Calculated properties

r2SCAN, of the electrons alone, at long wavelengths run on IrBiTe in P213, no. 198 finished: RI = 4.848, refractive index anisotropy (Δn) = 0.000